Calculated properties

BaHfV2O8 (space group P-3m1), +2% biaxial strain in the (10-10) plane by TPSSh => calculated E_g 4.09 eV
Au2Tl2I3Br5 (space group P1, #1) by r²SCAN+rVV10 => largest Tl–ligand distance in the first coordination shell 4.296 angstrom